Within r²SCAN, SrV2MoO8 (C2/m) is found to have a magnetic moment of 0.17 μB/atom.

CrPt2In (P4/mmm, tetragonal) was studied in MS2, where its magnetic moment equals 0.00 μB/atom.

Within PBEsol+SOC, CrBr2 (C2/m) is found to have a magnetic moment of 0.00 μB/atom.

Within GGA-PBEsol, CoAl2 (I4/mmm, tetragonal) (keeping the RuAl2 lattice) is found to have a magnetic moment of 0.08 μB/atom.